Computed values

The etch step (*Si)2SiF2 + H2O(g) → (*Si)SiF2(OH) + *SiH (H2O breaking the Si-Si back bond; once the site has reacted with 1 F2) on F-terminated Si(111) (one F per surface Si atom) (cell area 1.15 nm²) was studied in r2SCAN+rVV10 (remark: an adsorbed atom starts beneath the surface; its k-points omit Γ, so the gap may be too wide), where its calculated band gap of the thin slab before the reaction step, including surface states equals 1.47 eV. The etch step (*N)2(*NH)SiF + HF(g) + H2O(g) → (*N)(*NH)SiF2 + *NH + H2O(g) (HF breaking the Si-N back bond (to *N), with H2O as the proton's relay) on amorphous Si3N4 with NH2 and NH surface densities of 4.3 and 4.3 nm⁻² (at the Si atom initially bonded to one F (1.61 Å) and three N (1.70, 1.78, 1.82 Å), 1.78 Å bond cleaved, 1.16 nm² surface cell) was studied in r2SCAN+rVV10 (remark: its edge-sharing tetrahedra may be unusually reactive; one patch of a glass that a learned potential made; one site of one small amorphous model; the surface is metastable, as it has a lower form), where its calculated post-step slab gap (thin slab, incl. surface states, free of gaseous products) equals 3.95 eV. The etch step (*O)SiF3 + HCl(g) → *OH + SiClF3(g) (HCl breaking the last Si-O back bond; once the site has reacted with 2 HF) on α-cristobalite SiO2(101) slab terminated with F at an areal density of 4.9 nm⁻² (cell area 1.63 nm²) was studied in HSE06-D3(BJ)//r2SCAN+rVV10, where its calculated band gap of the thin slab before the reaction step, including surface states equals 8.10 eV, its E_HOMO − E_vac of the slab before reaction equals -10.12 eV, its slab LUMO energy vs. vacuum before the reaction step equals -2.02 eV, its calculated HOMO–LUMO gap of the thin slab at the transition state, including surface states equals 6.13 eV, its calculated post-step slab gap (thin slab, incl. surface states, free of gaseous products) equals 8.00 eV and its highest occupied energy level of the slab relative to vacuum after the reaction step and removal of any gaseous product equals -10.08 eV. Within r2SCAN+rVV10, the etch step HF(g) → F (on 1 Zr) + H (on 1 O) (HF splitting its H-F bond, starting over Zr and O) on fluorinated monoclinic ZrO2(-111), with 18.0 F per nm² (1.33 nm² cell) (remark: the surface is metastable, as it has a lower form) is found to have a calculated band gap of the thin slab before the reaction step, including surface states of 4.71 eV and a calculated HOMO–LUMO gap of the thin slab at the transition state, including surface states of 4.64 eV. Within HSE06-D3(BJ)//r2SCAN+rVV10, the reaction Sb (adatom) + P (top layer) → Sb (top layer) + P (adatom) (incorporation of an adatom) on clean InP(110) (1.47 nm² cell) (remark: includes a rearrangement of the surface; its k-points omit Γ, so the gap may be too wide) is found to have a calculated gap of the thin slab with its surface states (with Sb in the top layer, and the P atom that it displaced as an adatom nearby) of 1.39 eV, a highest occupied level of the slab (with Sb in the top layer, and the P atom that it displaced as an adatom nearby, relative to vacuum) of -5.56 eV and a lowest unoccupied level of the slab (with Sb in the top layer, and the P atom that it displaced as an adatom nearby, relative to vacuum) of -4.17 eV. The reaction GeH3SiH3(g) + H* → GeH3* + SiH4(g) (exchange with a surface group; the molecule's Ge atom gives one of its own H atoms to the leaving group, and takes the surface's) at a surface Ge atom next to Ge on Si(001)-2×1 with H termination (cell area 2.36 nm²) was studied in r2SCAN+rVV10 (remark: its k-points omit Γ, so the gap may be too wide), where its calculated thin-slab band gap including surface states before the reaction equals 1.99 eV and its calculated E_LUMO − E_HOMO of the thin slab after the step (surface states counted, any volatile product removed) equals 1.99 eV. Within HSE06-D3(BJ)//r2SCAN+rVV10, the etch step (*Ge)3GeF + HF(g) → (*Ge)2GeF2 + *GeH (HF breaking the Ge-Ge back bond) on Ge(111), with one F on each top Ge atom (1.25 nm² cell) (remark: a structure isn't fully relaxed; its k-points omit Γ, so the gap may be too wide) is found to have a calculated band gap of the thin slab before the reaction step, including surface states of 1.72 eV, an E_HOMO − E_vac of the slab before reaction of -7.72 eV and a slab LUMO energy vs. vacuum before the reaction step of -6.00 eV. Within r2SCAN+rVV10, a neutral C atom on Si's site in clean Si(001)-2×1, strained by −1.5% in its plane (2.29 nm² cell) (remark: its k-points omit Γ, so the gap may be too wide) is found to have a calculated gap of the thin slab with its surface states (with C in the fourth atomic layer (between the dimer rows)) of 0.62 eV and a calculated gap of the thin slab with its surface states (with C in the fourth atomic layer (under a dimer row)) of 0.60 eV. The etch step *AlCl + HCl(g) → *AlCl-Cl + H (on 1 N) (HCl splitting its H-Cl bond; once the site has reacted with 1 HCl) on adsorbate-free AlN(10-10) (cell area 0.93 nm²) was studied in HSE06-D3(BJ)//r2SCAN+rVV10, where its calculated band gap of the thin slab before the reaction step, including surface states equals 3.78 eV, its E_HOMO − E_vac of the slab before reaction equals -6.76 eV and its slab LUMO energy vs. vacuum before the reaction step equals -2.98 eV. Within HSE06-D3(BJ)//r2SCAN+rVV10, the etch step HF(g) → F (on 1 Ga) + H (on 1 O) (HF splitting its H-F bond, starting over Ga and O) on clean (010) face of beta-Ga2O3 (cell area 1.37 nm²) (remark: the surface is metastable, as it has a lower form) is found to have a calculated band gap of the thin slab before the reaction step, including surface states of 3.05 eV, an E_HOMO − E_vac of the slab before reaction of -7.21 eV, a slab LUMO energy vs. vacuum before the reaction step of -4.16 eV and a calculated electronic gap of the thin slab model with surface-bound products, counting surface states of 3.09 eV.